Simulation summary

| Crystal | System | Method | Remark | Result |
|---|---|---|---|---|
| In₂O₃:Bi (Ia-3, 6.25% of In sites, [Bi] = 1.9×10²¹ cm⁻³) | r2SCAN cell dimensions of the dopant-free crystal, periodic neutral dopants on 6-coordinate sites with O ligands, local point group -3, spin-orbit effects excluded | LAK on r2SCAN geometries | not checked against measurements; another form is close in energy, and other methods may prefer it; the conduction band edge is ill-defined | E(lowest split CBM level, doped) − E_CBM(undoped) -1.377 eV; fraction of conduction-band-edge spectral weight in the lowest of the split levels 44 %; energy of the second-lowest split conduction-band-edge level in the doped crystal relative to the undoped edge 0.791 eV; spectral weight of the second-lowest CBM-derived level 53 % |
| zinc-doped germanium (Fd-3m) with a substitutional dopant concentration of 6.8×10²⁰ cm⁻³ (1.56 at.%) | neutral dopants arranged periodically, fixed undoped r2SCAN cell, without spin-orbit interaction, Ec evaluated at L | TASK on r2SCAN geometries | not checked against measurements | E(lowest split CBM level, doped) − E_CBM(undoped) 0.067 eV; fraction of conduction-band-edge spectral weight in the lowest of the split levels 74 %; energy of the second-lowest split conduction-band-edge level in the doped crystal relative to the undoped edge 0.287 eV; spectral weight of the second-lowest CBM-derived level 15 % |
| As-doped InGaZnO₄ (R3m, 11.1% of In sites substituted, 1.4×10²¹ cm⁻³) | ordered uncharged dopants of point symmetry m, crystal with separate gallium and zinc layers, r2SCAN-optimized lattice of the undoped material, spin-orbit effects ignored | HSE06 on r2SCAN geometries | not checked against measurements; another form is close in energy, and other methods may prefer it; the conduction band edge is ill-defined | E(lowest split CBM level, doped) − E_CBM(undoped) -1.957 eV; fraction of conduction-band-edge spectral weight in the lowest of the split levels 20 %; energy of the second-lowest split conduction-band-edge level in the doped crystal relative to the undoped edge 0.376 eV; spectral weight of the second-lowest CBM-derived level 78 % |
| In-site-doped InP (F-43m) with 6.1×10²⁰ Pb atoms per cm³ (3.12% of that sublattice) | neutral dopants in a periodic supercell, lattice constants fixed at the undoped r2SCAN+rVV10 values, without SOC | TASK on r2SCAN geometries | not checked against measurements; the conduction band edge is ill-defined | doping-induced shift of the lowest level of the split conduction band edge (minority spin) -0.576 eV; weight of the conduction band minimum (CBM) state in its lowest split level, minority spin 27 %; doping-induced energy shift of the second-lowest CBM sublevel, minority spin 0.109 eV; spectral weight of the next-to-lowest minority-spin level formed by the splitting of the bottom of the conduction band 69 % |